Q: What does r2SCAN-D4//ωB97X-D3(BJ) give for gaseous Co(tmeda) (name: (tetramethylethylenediamine)cobalt) (remark: not checked against measurements; a ground state's spin is unsure)?
A: The adiabatic ionization energy is 4.59 eV and the AEA (anion consists of loosely bound fragments) is 0.03 eV.